Simulation summary

ScRh4Ga3 in R-3m | DFT-PBEsol | energy of formation: -0.86 eV per atom
GaZnRuIr in #216, +1% biaxial strain in the (110) plane | DFT-PBEsol | density of states within about 0.2 eV of the Fermi level: 0.946 states/eV per atom | mean Fermi velocity: 4.295 10⁵ m/s | energy relative to the unstrained cell: 3.137 meV/atom | mean in-plane stress, positive in tension: 3.854 GPa
HgSn2Pb2S5 in #8, +1.5% biaxial strain in the (001) plane, other dimensions held | DFT-r2SCAN | mean electron mass: 0.34 electron masses
Cu6AuSn in P-6m2 | GAM | volume: 14.5 Å³ per atom
GaBiO in R-3m | DFT (LDA) | density of states within about 0.2 eV of the Fermi level: 0.314 states/eV per atom
GaCu2Ca in #166 | DFT-HSE06 | energy of formation: -0.28 eV per atom
ordered In0.2Al0.8P0.8As0.2 in #44 | SevenNet-l3i5 (machine-learned potential) (remark: without LO-TO splitting) | top optical phonon: 416 cm⁻¹
Ru3WTi2Ta2 in #99 | WC | density of states within about 0.2 eV of the Fermi level: 0.485 states/eV per atom
La6AgAuO12 in C2/m, -4.5% biaxial strain in the (001) plane | DFT-r2SCAN | volume: 14.9 Å³ per atom
W5Mo4 in #164, on the lattice of Ta4W5 | DFT-r2SCAN | elastic constant C33: 373.0 GPa | elastic constant C44: 132.0 GPa | Poisson's ratio (Hill average): 0.284 | longitudinal speed of sound in a polycrystal: 5.222 km/s | transverse speed of sound in a polycrystal: 2.868 km/s | elastic Debye temperature: 372.6 K
MoW2 in #63, +1.6% biaxial strain in the (001) plane | r²SCAN+SOC | theoretical band gap: 0.00 eV
Pt4MoNb5 in #123 | vdW-DF3-opt2 | density of states within about 0.2 eV of the Fermi level: 1.040 states/eV per atom